transition-state theory on optB88-vdW//r2SCAN+rVV10 (no better than guessing on published processes) predicts that the initial uptake of tricarbonyl(trimethylenemethane)ruthenium after the inhibitor methanethiol (100 Pa; a full layer wherever it stays) on clean TiN(100) vs. amorphous Si₃N₄ (4.3 NH₂/nm², 4.3 NH/nm²) (precursor gas at 10 Pa) (remark: r2SCAN+rVV10 missed its lab check on sticking probabilities; first steps on ideal surfaces, not a film's selectivity; one patch of a glass that a learned potential made; the limits are for a further step that takes 1 s or no time; the slab has a lower form; this approach missed its lab check on selectivity; uptake on TiN(100) is rough) has a lower limit of log10 of the uptake rate on TiN(100) over that on Si₃N₄ at 150 °C of -14.9, a lower limit of log10 of the uptake rate on TiN(100) over that on Si₃N₄ at 250 °C of -12.4, a lower limit of log10 of the uptake rate on TiN(100) over that on Si₃N₄ at 350 °C of -10.7, an upper limit of log10 of the uptake rate on TiN(100) over that on Si₃N₄ at 150 °C of -7.1, an upper limit of log10 of the uptake rate on TiN(100) over that on Si₃N₄ at 250 °C of -4.7 and an upper limit of log10 of the uptake rate on TiN(100) over that on Si₃N₄ at 350 °C of -4.3.